When YFe5B2 (space group Immm) is calculated with r2SCAN, the spectral reflectance R(λ) at 450 nm is 56 %, the spectral reflectance R(λ) at 550 nm is 55 %, the spectral reflectance R(λ) at 633 nm is 57 % and the spectral reflectance R(λ) at 650 nm is 57 %. We ran r2SCAN on VFeCoZn (space group F-43m) and found that its interband imaginary permittivity ε″ at 0.5 eV is 84, its interband imaginary permittivity ε″ at 0.75 eV is 38, its interband imaginary permittivity ε″ at 1 eV is 38, its interband imaginary permittivity ε″ at 1.25 eV is 34, its interband imaginary permittivity ε″ at 1.5 eV is 31 and its interband imaginary permittivity ε″ at 2 eV is 27. We ran HSE06 on HgThV2O8 (space group I-4m2) and found that its calculated Eg^dir is 4.12 eV, its calculated band gap in the presence of spin-orbit coupling is 4.09 eV and its calculated direct band gap with SOC is 4.11 eV. When TiTeSe (space group P21/m) is calculated with r²SCAN+rVV10, the average net Bader charge per Ti atom is 1.59 e, the average net Bader charge per Te atom is -0.68 e and the average net Bader charge per Se atom is -0.91 e. We ran r2SCAN on Sc2AgAu4Al (space group R-3m) and found that its volume per atom is 17.8 Å³ per atom. When RaSr3Sn2 (space group Pmc21) is calculated with r2SCAN, the nearest-neighbour Sr–Sn distance is 3.32 Å and the nearest-neighbour Ra–Sn distance is 3.65 Å. When NaMg2TcN4 (space group Pmn21) is calculated with r2SCAN, the a-axis hole effective mass is 4.4 m_e, the hole mass parallel to the c-axis is 4.8 m_e and the effective mass of holes in the b direction is 8.0 m_e. When SrMg3Au (space group P21/m) is calculated with r2SCAN, the nearest-neighbour Mg–Au distance is 2.74 Å and the nearest-neighbour Sr–Au distance is 3.17 Å. When the 99Ru Mössbauer effect in VRuRh4 (space group Cmmm) is calculated with r2SCAN, the Ru isomer shift δ (vs. Ru metal) is 0.04 mm/s, the Ru quadrupole interaction eQV_zz is -0.23 mm/s, the principal component of the electric field gradient at the ruthenium site is -2.96 ×10²¹ V/m² and the electric field gradient asymmetry η at the ruthenium nucleus is 0.28. We ran r2SCAN on Sr3IrSn3 (space group C2/m) and found that its Ir 5d orbital occupancy per atom is 8.4, its occupied Ir 5d band centre relative to EF is -2.17 eV, its Sn 5s orbital occupancy per atom is 1.6, its occupied Sn 5s band centre relative to EF is -7.31 eV, its Sn 5p orbital occupancy per atom is 3.4 and its occupied Sn 5p band centre relative to EF is -2.08 eV. When Ca2NiAl4Si2 (space group I4/mmm) is calculated with r2SCAN (remark: metallic, and in good metals electrons carry most of the heat), the B/G is 1.40, the speed of sound (longitudinal) is 7.02 km/s, the speed of sound (transverse waves) is 4.25 km/s, the average sound speed v_avg is 4.69 km/s, the Debye temp. is 527 K and the lower limit of lattice thermal conductivity is 1.2 W/(m K). We ran r2SCAN on Rb4NaNp3O12 (space group Im-3m) and found that its volume per atom is 16.2 Å³ per atom. We ran r2SCAN on Hf3ZrC2Sb2 (space group P3m1) and found that its colour parameter L* is 78, its CIELAB a* is 4, its CIELAB b* is 10 and its CIELAB chroma is 10. We ran r²SCAN+rVV10 shifted to the HSE06 gap on HoErNCl3 (space group C2/m) and found that its n∞ is 1.99, its high-frequency dielectric constant is 3.98, its RI at 589 nm is 2.04, its zero-frequency electronic birefringence Δn(0) is 0.056, its refractive-index anisotropy at 589 nm is 0.063 and its Abbe's number is 29. We ran r²SCAN+rVV10 on Rb2CeAg2S4 (space group C2/m) and found that its VB1–VB2 splitting is 0.35 eV. We ran r²SCAN+rVV10 on ZnSn3Sb4 (space group R3m) and found that its colour parameter L* is 70, its CIELAB a* is -2, its CIELAB b* is -2 and its CIELAB chroma is 3.